Computed values

crystal, functional, remark, result
"CH₃CH(CH₂)CH₃ ligand loss, Al(CH₃CH(CH₂)CH₃)Cl₂* → AlCl₂* + CH₃CH(CH₂)CH₃*, on the Al/Rh-terminated (110) face of RhAl", rev-vdW-DF2, an earlier saddle may be higher, Al-C distance in the transition state (breaking bond) 3.11 Å; magnitude of the transition state's imaginary frequency (rigid slab) 10 cm-1; net Bader charge on the adsorbate in the transition state 0.25 e; zero-point correction to the forward barrier -0.03 eV
"CH₃CH(CH₂)CH₃ ligand loss, Al(CH₃CH(CH₂)CH₃)(CH₂CHCH₂)* → Al(CH₂CHCH₂)* + CH₃CH(CH₂)CH₃*, on the Al/Ni-terminated (110) face of NiAl", rev-vdW-DF2, -, Al-C distance in the transition state (breaking bond) 3.07 Å; magnitude of the transition state's imaginary frequency (rigid slab) 27 cm-1; net Bader charge on the adsorbate in the transition state 0.16 e; zero-point correction to the forward barrier -0.04 eV
reaction Al(CH3)2(Cp)* → Al(CH3)(Cp)* + CH3* on Al/Ir-terminated IrAl(110), rev-vdW-DF2, "close to its periodic image, so may depend on the cell's size", Al-C distance in the transition state (breaking bond) 3.59 Å; magnitude of the transition state's imaginary frequency (rigid slab) 97 cm-1; net Bader charge on the adsorbate in the transition state -0.14 e; zero-point correction to the forward barrier -0.07 eV
surface step AlH(CH₃)₂Cl* + RuCl(CO)₃* → Ru(CH₃)Cl(CO)₃* + AlH(CH₃)Cl* on the aluminum-terminated (100) face of RuAl, rev-vdW-DF2, -, Al-C distance in the transition state (breaking bond) 2.91 Å; C-Ru distance in the transition state (forming bond) 2.44 Å; magnitude of the transition state's imaginary frequency (rigid slab) 273 cm-1; net Bader charge on the adsorbate in the transition state -3.55 e; zero-point correction to the forward barrier -0.02 eV